Calculations on the point defect Bi(Mo) (next to 6 Se) in W2Mo2Se7Te (space group P3m1, #156) (site fraction 1/6) with r2SCAN+rVV10 (remark: doubtful) yield a net spin magnetic moment per cell of 0.375 μB and a maximum local spin moment of 0.184 μB.
With LDA, we obtain for the (100) surface of HfZrO4 (space group Pmmn) (3.5 Å film) an ionization energy of 6.3 eV.